Computed values

We ran r2SCAN on rhombohedral Eu2PBr (R-3m, #166) and found that its net spin moment is 3.50 μ_B/atom. When tetragonal YFe4Cu2 (P42/mnm, #136) is calculated with r2SCAN, the maximum atomic magnetic moment μ_max is 2.91 μ_B, the saturation magnetization is 1.23 T, the magnitude of the spin polarization at the Fermi level is 41 % and the energy gain of the FM state over the most stable alternative spin configuration is 16 meV per magnetic atom. We ran r2SCAN+U+rVV10 on triclinic RbVMoCl6 (P1, #1) and found that its mass density is 2.89 g/cm3 and its energy relative to the most stable decomposition products is 32 meV atom⁻¹. We ran r2SCAN+rVV10 on orthorhombic Cs2Hg3S4 (Ibam, #72) and found that its mass density is 6.33 g/cm3, its energy relative to the most stable decomposition products is -40 meV atom⁻¹ and its energy of cohesion is 2.54 eV atom⁻¹. When tetragonal KLiZnCl4 (I-4, #82) is calculated with r2SCANh, the calculated direct band gap is 6.40 eV, the mass density is 2.28 g/cm3 and the energy relative to the most stable decomposition products is 2 meV atom⁻¹. When monoclinic Na2FeNbO6 (P21/c, #14) is calculated with PBE, the V/N is 10.9 Å^3/atom. We ran r2SCAN on orthorhombic Ni2AlSi (Pmc21, #26) and found that its calculated energy gap is 0.00 eV. We ran r2SCANh on trigonal Ba3Lu2WO9 (P-3m1, #164) and found that its V/N is 14.9 Å^3/atom. We ran r2SCAN on CaYSnN3 (P3m1) and found that its net spin moment is 0.00 μ_B/atom. When As2O3 (arsenolite (cubic), Fd-3m) is measured, the density is 3.851 g/cm³ (323 K). When As2O3 (phase not stated) is measured, the cohesive energy is 4.16 eV per atom (heats of formation). We ran PBE on orthorhombic arsenic trioxide (Ima2, #46) and found that its mass density is 4.67 g/cm3, its energy relative to the most stable decomposition products is 260 meV atom⁻¹ and its energy of cohesion is 4.00 eV atom⁻¹. When trigonal Fe3CoSi2 (P-3m1, #164) is calculated with r2SCAN, the net spin moment is 0.85 μ_B/atom. When tetragonal Cs2Li4Te2Se (I4/mmm, #139) is calculated with G₀W₀@r2SCAN (with r2SCAN's spin-orbit coupling added), the calculated minimum direct band gap (G0W0+SOC) is 3.82 eV and the calculated minimum direct gap minus fundamental gap from G0W0 with spin-orbit coupling is 0.04 eV. We ran HSE06 on cubic ZnRh2Se4 (Fd-3m, #227) and found that its Heyd–Scuseria–Ernzerhof (HSE06) bulk modulus B is 96 GPa, its shear modulus (HSE06) is 42 GPa and its elastic modulus E at the HSE06 level is 110 GPa. When tetragonal calcium borohydride (P41212, #92) is calculated with HSE06, the net spin moment is 0.00 μ_B/atom. We ran r2SCAN on orthorhombic YPd2Cu3 (Imm2, #44) and found that its heat of formation is -0.42 eV atom⁻¹. We ran r2SCAN+rVV10 on trigonal Nb2Se3S (P3m1, #156) and found that its heat of formation is -1.06 eV atom⁻¹. When orthorhombic LiBaN (Pnma, #62) is calculated with r2SCAN, the net spin moment is 0.00 μ_B/atom. We ran PBE on CrIrP (P-62m) and found that its heat of formation is -0.41 eV atom⁻¹. When NaDyPt4 (F-43m) is calculated with PBE (remark: 4f levels left out), the calculated energy gap is 0.00 eV. As measured, CsOH (II) has a formation enthalpy of -407 kJ/mol. When tetragonal cesium hydroxide (P4mm, #99) is calculated with r2SCAN+rVV10, the heat of formation is -1.42 eV atom⁻¹. We ran r2SCAN on tetragonal Ag2MgSnS4 (P-42m, #111) and found that its net spin moment is 0.00 μ_B/atom. We ran r2SCAN on trigonal LiCo2Se2 (P-3m1, #164) and found that its net spin moment is 0.00 μ_B/atom. We ran r2SCAN+rVV10 on Ni2P2O7 (C2/m) and found that its net spin moment is 0.00 μ_B/atom. We ran r2SCAN on monoclinic Zr4Pt3Be2Si3 (Pm, #6) and found that its mass density is 9.26 g/cm3, its energy relative to the most stable decomposition products is 52 meV atom⁻¹, its energy of cohesion is 6.11 eV atom⁻¹ and its DOS at E_F is 0.38 per eV per atom.